DFT results

lanthanum titanium bismuth oxide (La2TiBiO6) (#146) / SevenNet-0 (machine-learned potential) / c44: 28.02 GPa / polycrystalline Poisson's ratio ν (Hill average): 0.337 / vL (polycrystal): 3.867 km s⁻¹ / aggregate shear-wave velocity VS: 1.918 km s⁻¹ / Debye temperature from elastic constants: 253.2 K
ZnSiO3 (R32), -1% uniaxial strain along [0001] / HSE06@PBE / theoretical VBM–CBM gap: 5.31 eV